Simulation summary

We ran PET-OMat-S (machine-learned potential) on a neutral vacant Mg site in MgSe2 (Pnnm, orthorhombic) (24-atom simulation cell, Se-rich chemical potentials) and found that its defect formation energy is 1.56 eV.
When a neutral native La interstitial in Mg2La2Sb2N (I4/mmm, tetragonal) (35-atom cell, chemical potentials of the pure elements) is calculated with PBEsol, the defect formation energy is 3.28 eV.